Simulation summary

| compound | space group | functional | computed energy gap [eV] |
|---|---|---|---|
| ordered Cd₀.₁₂₅Hg₀.₃₇₅Zn₀.₅Te | P3m1 | B1WC | 0.78 |
| MgCdZnSe₃ | R3m | evGW0@PBEsol | 2.20 |